Ca1 O6 Ru2 Zr1 (space group R32), at p = 10 GPa by DFT (PBEsol) -> volume change -4.564 %
Bi1 In1 S2 (space group P3m1), at p = 1.5 GPa by rev-vdW-DF2 -> volume change -6.692 %
La4InSnSi4 (space group P4/m), at 3 GPa by DFT (PBE) -> volume change -4.552 %
As1 B1 Ga1 Sb1 (space group R3m), at p = 7.5 GPa by DFT-LDA -> volume change -8.570 %
Nb1 O4 Y1 (space group P-4m2), at p = 20 GPa by r2SCAN meta-GGA -> volume change -8.556 %
In2 Ni1 Sn1 (space group P3m1), at p = 2 GPa by DFT (PBE) -> volume change -3.986 %
As4 Ga1 Sb3 (space group P3m1), at p = 2 GPa by DFT (PBEsol) -> volume change -5.508 %
In1 O3 Sc1 (space group R3c), at p = 10 GPa by DFT (PBEsol) -> volume change -5.100 %